| Crystal | Space group | System | Method | Strain-induced change in total energy [meV atom⁻¹] | σ (uniaxial, tension positive) [GPa] |
|---|---|---|---|---|---|
| Ge6TeSe5 | Cm | uniaxial strain ε = +2.4% along [001] | DFT-PBEsol | -0.106 | -0.021 |